formula  symmetry  theory  result
TaPd$_{4}$  I4/m  r2SCAN+rVV10  density of states within about 0.2 eV of the Fermi level 0.762 states/eV per atom
MgSrCu2  P63/mmc  HSE06  density of states within about 0.2 eV of the Fermi level 0.377 states/eV per atom
RuPt  I4$_{1}$/amd  LDA  density of states within about 0.2 eV of the Fermi level 1.045 states/eV per atom; mean Fermi velocity 4.608 10⁵ m/s
Ti3CN2  P-3m1  rSCAN  density of states within about 0.2 eV of the Fermi level 0.374 states/eV per atom